First-principles data

Q: What does HSE06 give for SiGe [P-3m1, trigonal] (remark: doubtful: the step to a band edge, which was taken from another method's bands, may not hold here)?
A: The calculated band gap E_g is 0.83 eV.
Measurements on Si0.5Ge0.5 (alloy, amorphous) find an optical gap of 1.43 eV (film, hydrogenated a-Si,Ge:H, about 50 at.% Ge, magnetron sputtered, Tauc plot).

Task: estimate the HSE06 result for In2GaAs3 [P3m1, trigonal] (remark: doubtful: the run may have ended in a false, metastable or unconverged electronic or spin state).
Answer: calculated band gap E_g 0.00 eV

Q: What does GW (G₀W₀@PBEsol) give for CaMgH4 [P21/m]?
A: The calculated band gap E_g is 4.06 eV.

Q: What does HSE06@PBE give for stannous fluoride [Fm-3m, cubic] (on the lattice of PbF2)?
A: The calculated band gap E_g is 4.39 eV.